Calculated properties

crystal	space group	case	functional	remark	result
3C-aluminum nitride	-	+3.38% shear deformation between [110] and [001]	GGA-PBEsol	-	strain-induced change in total energy 6.711 meV atom⁻¹; τ 6.056 GPa
K₂ScSbTe₃S	Pm, no. 6	uniaxially strained by +2.4% along [001]	MACE-MPA-0 (machine-learned potential)	-	strain-induced change in total energy 2.274 meV atom⁻¹; uniaxial normal stress (compression negative) 0.920 GPa
KCd₂InSe₄	I4̄2m, no. 121	(001) biaxial strain, ε = +1%	MACE-MPA-0 (machine-learned potential)	doubtful: it relaxed to a cell whose proportions differ from the given one's by over 8%	strain-induced change in total energy 0.221 meV atom⁻¹; half-trace of the in-plane stress tensor (compression negative) 0.107 GPa
α-mercury sulfide	-	(112̄0) biaxial strain, ε = -1.6%	rVV10	-	strain-induced change in total energy 2.170 meV atom⁻¹; half-trace of the in-plane stress tensor (compression negative) -0.890 GPa
α-boron	-	uniaxially strained by +1.5% along [112̄0]	GGA-PBEsol	-	strain-induced change in total energy 2.052 meV atom⁻¹; uniaxial normal stress (compression negative) 5.942 GPa
silver aluminum sulfide	R3̄m, no. 166	+2% (0001) biaxial strain, out-of-plane dimension fixed	WC	-	strain-induced change in total energy 6.846 meV atom⁻¹; half-trace of the in-plane stress tensor (compression negative) 2.658 GPa
InCrO₂	R3̄m, no. 166	(112̄0) biaxial strain, ε = +1%	MACE-MPA-0 (machine-learned potential)	-	strain-induced change in total energy 2.544 meV atom⁻¹; half-trace of the in-plane stress tensor (compression negative) 2.931 GPa
cesium hexachloroantimonate	R3̄, no. 148	(0001) biaxial strain, ε = -2.4%	r2SCAN+D3(BJ)-ATM	-	strain-induced change in total energy 3.398 meV atom⁻¹; half-trace of the in-plane stress tensor (compression negative) -0.848 GPa